Calculated properties

Within LDA, lonsdaleite (carbon) (space group P6₃/mmc, #194) (remark: without LO-TO splitting) is found to have a highest zone-center phonon frequency of 1344 cm⁻¹. Experiment gives C (diamond, Fd-3m) a highest zone-centre phonon of 1332 cm⁻¹ (single crystal, T2g, Raman). CoPtSi₂ (space group Pmc2₁, #26) was studied in PBEsol (remark: without LO-TO splitting), where its highest zone-center phonon frequency equals 439 cm⁻¹. Within PET-OMAD-S (machine-learned potential), Nb₃CAs (space group Cmcm, #63) (remark: without LO-TO splitting) is found to have a highest zone-center phonon frequency of 691 cm⁻¹. Sc₆CN₂ (space group C2/m, #12) was studied in PBEsol (remark: without LO-TO splitting), where its highest zone-center phonon frequency equals 545 cm⁻¹. Pb₂NiF₆ (space group P3̄m1, #164) was studied in PET-OMat-S (machine-learned potential) (remark: without LO-TO splitting), where its highest zone-center phonon frequency equals 443 cm⁻¹. GdCoIn₅ (space group P4/mmm, #123) was studied in PET-OMat-S (machine-learned potential) (remark: without LO-TO splitting), where its highest zone-center phonon frequency equals 183 cm⁻¹. Within MACE-MPA-0 (machine-learned potential), SrLaZnNbO₆ (space group P1, #1) (remark: without LO-TO splitting) is found to have a highest zone-center phonon frequency of 728 cm⁻¹. Within MACE-MPA-0 (machine-learned potential), Pb₃Nb₂SnO₉ (space group P3̄m1, #164) (remark: without LO-TO splitting) is found to have a highest zone-center phonon frequency of 564 cm⁻¹. Within MACE-MPA-0 (machine-learned potential), LaAuSe₂ (space group Pnnm, #58) (remark: without LO-TO splitting) is found to have a highest zone-center phonon frequency of 215 cm⁻¹. AlNbO₄ (aluminium niobate) (space group Cmcm, #63) was studied in SevenNet-l3i5 (machine-learned potential) (remark: without LO-TO splitting), where its highest zone-center phonon frequency equals 924 cm⁻¹. Within PBEsol, Ag₃SO₄F (space group P4̄3m, #215) (remark: without LO-TO splitting) is found to have a highest zone-center phonon frequency of 996 cm⁻¹. Within PET-OMat-S (machine-learned potential), Co10CuRu (space group Cm) (remark: without LO-TO splitting) is found to have a highest zone-center phonon frequency of 297 cm⁻¹. Within PET-OMAD-S (machine-learned potential), NiCuAsO (space group P4/nmm, #129) (remark: without LO-TO splitting) is found to have a highest zone-center phonon frequency of 563 cm⁻¹. Co3PtCu2 (space group Amm2) was studied in EAM (force field) (remark: without LO-TO splitting), where its highest zone-center phonon frequency equals 291 cm⁻¹. Within PBEsol, Ta2W4C3N3 (space group P3m1) (remark: without LO-TO splitting) is found to have a highest zone-center phonon frequency of 741 cm⁻¹. Within PBEsol, Ge2SiN4 (space group Fd-3m) (remark: without LO-TO splitting) is found to have a highest zone-center phonon frequency of 856 cm⁻¹.